Simulation summary

compound & space group & case & functional & surface energy γ [J m-2] \\
\hline
(11-2)-oriented TlCaF5·H2O surface & Cm, monoclinic & - & r2SCAN+rVV10 & 0.53 \\
CaWN2 & P63/mmc & (10-10) surface & r2SCAN+rVV10 & 2.46 \\